First-principles data

Crystal	System	Theory	Remark	Result
interstitial B at the coincidence interface of Al$_3$Sc(111) with O-terminated α-quartz SiO$_2$(0001)	optimal segregation site, A = 0.87 nm² per solute, coincidence lattice of 3:4 surface meshes, azimuthal rotation 30°, SiO$_2$ strained by 1.7% and 1.7%	r2SCAN meta-GGA	an idealized interface, with no sites tried inside the SiO2; the partner has distorted; a lower structure may exist	shortest B-Al distance from the solute 2.17 Å; shortest B-Sc distance from the solute 2.60 Å; B solute Voronoi volume 13.3 Å3
HfF4(100)	reaction Hf* + 4 F* + 2 pyridine(g) → Hf vacancy + HfF4(py)2(g) (py = pyridine) at a top Hf atom (originally bonded to 6 F), 1.52 nm² cell	rev-vdW-DF2//r2SCAN+rVV10	not checked against measurements	ΔE$_{overall}$ per atom removed 0.69 eV
the aqueous cleavage of the Si-O bond of Si(NH2)3-OSiH3 (a cluster model of silicon oxynitride) by HF with H3O⁺	3 further explicit waters, etchant at 1 mol/L, its parts already together, associative path	PBE0-D3(BJ)/SMD//B3LYP-D4	this method missed its lab check; probably overstates the barrier, as another protonated group would leave first	Gibbs energy of activation at 25 °C taken as the largest increase from the reactants or any preceding minimum on or off the reaction path 100.7 kJ mol⁻¹; decadic logarithm of the Eyring–Polanyi rate per bond in s⁻¹ at 25 °C with the pre-formed etchant complex at 1 mol dm⁻³ -4.8
the gas-phase reaction Ir(thd)(CO)2 → Ir(CO)2 + thd	thd: 2,2,6,6-tetramethyl-3,5-heptanedionato	a collision-limit estimate on r2SCAN-D4//PBE0-D3(BJ)	not checked against measurements; spin-orbit coupling is treated only roughly	maximum possible log10 k∞ at 200 °C, k∞ in s⁻¹ -29.0; maximum possible log10 k∞ at 300 °C, k∞ in s⁻¹ -20.2; maximum possible log10 k∞ at 400 °C, k∞ in s⁻¹ -14.1
interstitial H in amorphous In-Ga-Zn oxide (In:Ga:Zn = 1:2:1)	171-atom sample no. 2, Fermi level at the conduction band minimum, against ½H2	HISS	a learned potential made the glass; the activation energy is too high, to judge by measurements; the highest saddle's energy is only estimated	ΔE$_f$(min) + ΔE$_m$(long-range) for charge state +1 0.58 eV
interstitial H in amorphous In-Ga-Zn oxide (In:Ga:Zn = 4:2:3)	168-atom sample no. 2	DD-PBE0	a learned potential made the glass; not checked against measurements	conduction band minimum minus the (+1/-1) transition level from the lowest formation energy over sites in each charge state (only the hydride included for -1) -0.58 eV; E$_C$ − ε(+1/-1) with each charge state at its lowest-energy site -0.49 eV
hydrogenated amorphous silicon (a-Si:H) containing 10% hydrogen (H$_{12}$Si$_{108}$ supercell)	one NO molecule, lowest-energy site in one cell, centered 2.74 Å from the nearest atom of the pristine glass, shortest contact O–H 2.59 Å	r2SCAN on r2SCAN+rVV10 geometries	not checked against measurements; a learned potential made the glass; the search can miss sites where the gas takes an electron or reacts; for the intact gas, which may also react with the glass	dissolution energy (referenced to the free gas, negative if favorable) -0.19 eV
zincblende Si$_{0.5}$Ge$_{0.5}$	H interstitial (H$_\text{i}$), ordered alloy, lowest-energy configuration for each charge state	HSE06 hybrid DFT	not checked against measurements	thermodynamic transition level ε(+1/-1) relative to the valence band maximum at a hydrostatic volumetric strain of -1.5% 0.461 eV; thermodynamic transition level ε(+1/-1) relative to the valence band maximum at a hydrostatic volumetric strain of +1.5% 0.536 eV; (+1/-1) transition level above the valence band maximum under -2% biaxial (001) in-plane strain, for the lowest-energy orientation 0.334 eV; (+1/-1) transition level above the valence band maximum under +2% biaxial (001) in-plane strain, for the lowest-energy orientation 0.386 eV; CTL (+1/-1) from the valence band edge at -1% strain, [110] uniaxial loading, most favourable orientation 0.417 eV; CTL (+1/-1) from the valence band edge at +1% strain, [110] uniaxial loading, most favourable orientation 0.478 eV
amorphous InGaZnO4 of low density (5.53 g/cm³)	Ga atom (bonded to 4 O; 2.83 Å from the defect) at interstitial H (charge -1; as a hydroxyl; nearest metals Ga at 2.4 Å, In at 2.6 Å, In at 2.8 Å, Ga at 2.8 Å and In at 2.8 Å)	r2SCAN meta-GGA	such values missed their lab check; a learned potential made the glass; the structure isn't a minimum in HSE06; metals trap two of the electrons, and in HSE06 such forms are almost never as stable as charge +1; includes a lasting rearrangement of the glass	⁷¹Ga NMR quadrupolar coupling parameter C_Q -10.6 MHz; η$_Q$ 0.28
a-SiO$_2$ with an OH site density of 4.1 sites/nm²	reaction O-H* + HfCp2Cl2 → O-Hf(C5H5)2Cl* + HCl (HfCp2Cl2 = dichlorobis(cyclopentadienyl)hafnium) at a full inhibitor layer of acetic acid (bound by AcOH + OH* → C2H3O2* + H2O; 3.4 per nm²), less one molecule per cell,, lateral cell area: 1.45 nm²	HSE06-D3(BJ)//r2SCAN+rVV10	not checked against measurements; one patch of a glass that a learned potential made; the slab has a lower form	reaction energy to the adsorbed products, relative to the separated reactants 0.03 eV
Si-O bond breaking by OH⁻(aq) in SiO$_2$ modeled as a Si(OH)$_2$F-OSi(OH)$_3$ cluster	1 further explicit water, etchant at 1 mol/L, associative path	LC-ωPBE-D3(BJ)/SMD//B3LYP-D4	this method missed its lab check; with so few waters the separated reactants lie too high, so the etchant seems too reactive	activation free energy at 25 °C (largest rise from the reactants or any earlier minimum) 40.9 kJ mol⁻¹; log10 of the per-bond transition state theory rate in s⁻¹ at 25 °C in 1 M etchant 5.6
bare (110) face of tungsten	reaction Hf(NMe2)4 → C8H23HfN4* + H* (by C-H scission; Hf(NMe2)4 = tetrakis(dimethylamido)hafnium) at a full inhibitor layer of pyrrole (bound by pyrrole → C4H4N* + ½ H2; 4.7 per nm²), lateral cell area: 1.48 nm²	r2SCAN+rVV10	not checked against measurements; a product has no bond to the surface, and might desorb	reaction energy to the adsorbed products, relative to the separated reactants -0.05 eV